According to r2SCAN meta-GGA, Ti on Si's site at the 90° Shockley partial in Si in No. 227 (Burgers vector 1/6⟨112⟩, line along ⟨110⟩, glide plane (111), core structure: glide set, with the single-period reconstruction, one defect per 15.4 Å of line) (remark: this method missed its lab check; the clean core has a lower form, which was corrected for) has a binding energy to the dislocation (positive if they attract, charge 0) of 1.45 eV and a binding energy to the dislocation (positive if they attract, charge -1) of 1.61 eV.